Computed values

Calculations on the reaction Ru(chd)(CO)3 → RuC9H8O3* (in which its Ru-C bond parts; Ru(chd)(CO)3 = tricarbonyl(1,3-cyclohexadiene)ruthenium) on bare Pt(111) (1.07 nm² cell) with r²SCAN+rVV10 (remark: its electronic state is in doubt; the saddle may be that of another motion) yield a Bader charge of the reacting Pt atom at the transition state of -0.06 e, a Bader charge of the reacting Ru atom at the transition state of 0.84 e and a Bader charge of the reacting O atom at the transition state of -1.20 e.